At the DFT (LDA) level, orthorhombic AuAgCs2Br3Cl3 [Fmm2] (remark: doubtful: it includes the strain energy of another functional's geometry) shows an E_mix (ref. Cs2AgAuCl6 and Cs2AgAuBr6, both I4/mmm) of 4.663 meV/atom.